Computed values

LDA predicts that tetragonal TiNb7 in I4/mmm, tetragonal has a volume of 17.0 Å³ per atom. r2SCAN+rVV10 predicts that orthorhombic Cd4BeTe5 in Imm2, orthorhombic has a theoretical least direct gap of 1.45 eV. r²SCAN predicts that IrBiSb in P21/c has a shear modulus of 69 GPa and a Young's modulus of 172 GPa. GGA-PBEsol predicts that tetragonal ZrNbN in P4/nmm, tetragonal has a volume of 14.1 Å³ per atom. r²SCAN predicts that MgHfB4 in P6/mmm has a volume of 9.8 Å³ per atom. r²SCAN gives the (105) surface of HfCo2B2 in I4/mmm (no spin) a work function of 4.26 eV. r2SCANh predicts that Al2CS in I-42d has a theoretical least direct gap of 2.62 eV, a density of 2.69 g/cm³ and an energy above competing phases of -21 meV/atom. r²SCAN predicts that triclinic La2MgCrO6 in P-1, triclinic has a shear modulus of 73 GPa and a Young's modulus of 191 GPa.